Calculated properties

stannite Cu2HgSnTe4, Au incorporated on the Sn sublattice, 1 in 4 by HSE06 (remark: doubtful: it includes the strain energy of another functional's geometry) → substitutional energy 1.8 eV
Ca<sub>2</sub>Cu<sub>2</sub>Mg (space group No. 164), Al replacing Mg, substituted fraction x = 1/6 by r²SCAN → N(E) within ~0.4 eV of E<sub>F</sub> 0.627 states/eV per atom
Sb<sub>2</sub>Sc<sub>3</sub>Te (010) surface (space group No. 12), t<sub>film</sub> = 12.3 Å by r²SCAN → N(E) within ~0.2 eV of E<sub>F</sub> 0.647 states/eV per atom
Sc<sub>5</sub>SnTe<sub>5</sub> (space group No. 12) by PBEsol → bulk elastic modulus 56 GPa
N<sub>2</sub>SeTh<sub>2</sub> (space group No. 164) by mBEEF → calculated direct band gap 2.060 eV
AgGdSi (space group No. 189), Y replacing Gd, substituted fraction x = 1/9 by PBEsol → N(E) within ~0.4 eV of E<sub>F</sub> 0.297 states/eV per atom, degree of spin polarisation around E<sub>F</sub> -19.76 %, total magnetic moment per cell 56.24 μ_B, maximum site-projected spin moment 7.000 μ_B
Ge<sub>2</sub>HfN<sub>8</sub>Si<sub>3</sub> (space group No. 12), neutral N monovacancy (next to 2 Ge and 2 Si), 56-atom cell, chemical potentials of the pure elements by r²SCAN → formation energy 3.8 eV
Au<sub>2</sub>BaBiIn (100) surface (space group No. 119), t<sub>film</sub> = 4.7 Å by HISS+SOC → calculated bandgap 0.0 eV
Fe4PtPd2Ni3 (space group P4mm), (110) surface, 7.4 Å film by HSE06 → N(E) within ~0.2 eV of E<sub>F</sub> 0.276 states/eV per atom, degree of spin polarisation around E<sub>F</sub> -7.21 %, maximum site-projected spin moment 3.540 μ_B
ordered Mg<sub>3</sub>In<sub>0.75</sub>Ga<sub>0.25</sub> (space group No. 123), neutral In-on-Mg antisite defect (site 3 of 5), 32-atom supercell by TM → N(E) within ~0.4 eV of E<sub>F</sub> 0.399 states/eV per atom
Mo3Al4 (space group I4/mmm) by PBEsol → calculated bandgap 0.0 eV
In3Ga2As3Sb2 (space group I-4m2), neutral Ga vacancy, 30-atom cell, from the pure elements by PBEsol → formation energy 2.3 eV
AuNb<sub>6</sub>Ni (space group No. 200) by vdW-DF-cx → N(E) within ~0.4 eV of E<sub>F</sub> 1.180 states/eV per atom
Co<sub>4</sub>Hf<sub>5</sub>Zn (110) surface (space group No. 123), t<sub>film</sub> = 6.7 Å by HISS (remark: doubtful) → work function φ 4.1 eV
Ga<sub>2</sub>OTi<sub>6</sub> (space group No. 225) by HISS → calculated direct band gap 0.566 eV, reciprocal of the direction-averaged inverse hole effective mass 1.028 m_0
Al<sub>2</sub>AuCa (001) surface (space group No. 63), t<sub>film</sub> = 7.0 Å by HSEsol → work function φ 4.0 eV